Formula & System & Theory & Distance from the O atom to its nearest neighbour, Al (charge 0) [Å] & Distance from the O atom to its nearest neighbour, Al (charge -2) [Å] \\
\hline
aluminum arsenide & O interstitial defect (Oᵢ) & DFT-HSE06 & 1.70 & 1.97 \\